Simulation summary

1. one Nb atom on free-standing graphene with a divacancy whose 4 rim atoms are alternately substituted by N and O: rev-vdW-DF2 on r2SCAN+rVV10 geometries (remark: not checked against measurements; leaving the opening costs more) penetration barrier through the sheet from the most stable site 2.89 eV
2. one Zr atom on free-standing monolayer 1T-PtS2 with one S vacancy in the upper face: r2SCAN+rVV10 (remark: not checked against measurements; assumes that the spin changes freely; at its deepest site the atom has taken the place of one Pt, which it pushed off; a lower state that displaces an atom of the sheet isn't counted) penetration barrier through the sheet from the most stable site 3.31 eV
3. one Pd atom on a substrate-free GaS single layer with an isolated S vacancy in the uppermost S plane: HSE06+rVV10 on r2SCAN+rVV10 geometries (remark: not checked against measurements) penetration barrier through the sheet from the most stable site 3.14 eV
4. single Y atom on freestanding h-BN monolayer with a 21.8° tilt grain boundary of pentagon-heptagon (5-7) pairs containing N-N bonds: HSE06+rVV10 on r2SCAN+rVV10 geometries (remark: not checked against measurements; the highest hop lies on one face, not in the crossing) penetration barrier through the sheet from the most stable site 3.15 eV
5. one Sb atom on a substrate-free GaS single layer with an isolated S vacancy in the uppermost S plane: HSE06+rVV10 on r2SCAN+rVV10 geometries (remark: not checked against measurements; may not be converged) penetration barrier through the sheet from the most stable site 4.10 eV
6. lone gallium adatom on suspended monolayer 1H-MoTe2 with a molybdenum monovacancy: rev-vdW-DF2 on r2SCAN+rVV10 geometries (remark: not checked against measurements; the highest hop lies on one face, not in the crossing; assumes that the spin changes freely; leaving the opening costs more) penetration barrier through the sheet from the most stable site 1.67 eV
7. one Zr atom on free-standing monolayer 1H-MoTe2 with one Mo vacancy: RPBE on r2SCAN+rVV10 geometries (remark: not checked against measurements; leaving the opening costs more) penetration barrier through the sheet from the most stable site 6.35 eV
8. one Zn atom on free-standing monolayer 1H-MoTe2 with one Mo vacancy: HSE06+rVV10 on r2SCAN+rVV10 geometries (remark: not checked against measurements) penetration barrier through the sheet from the most stable site 2.34 eV
9. one Sr atom on a substrate-free InSe single layer with an isolated Se vacancy in the uppermost Se plane: HSE06+rVV10 on r2SCAN+rVV10 geometries (remark: not checked against measurements; leaving the opening costs more; a lower state that displaces an atom of the sheet isn't counted) penetration barrier through the sheet from the most stable site 1.25 eV
10. one Zn atom on a substrate-free GaS single layer with an isolated S vacancy in the uppermost S plane: r2SCAN+rVV10 (remark: not checked against measurements; a lower state that displaces an atom of the sheet isn't counted) penetration barrier through the sheet from the most stable site 1.64 eV